DFT results

| compound | symmetry | case | method | remark | result |
|---|---|---|---|---|---|
| Ca2MgTeO6 | C2/m | - | r²SCAN+D3(BJ)-ATM | - | mean electronic relative permittivity 3.438; long-wavelength refractive index (mean over directions) 1.854 |
| ZrHf3C4 | Pmmm | on the lattice of ZrNb3C4 | HSEsol | - | calculated band gap 0.00 eV |
| BaNiLiGa | R3m | - | r2SCAN | doubtful | lattice constant c 16.78 Å |
| HfTeCl2 | R3m | - | rev-vdW-DF2 | - | lowest optical phonon at the zone centre (negative if imaginary) 96.64 cm⁻¹ |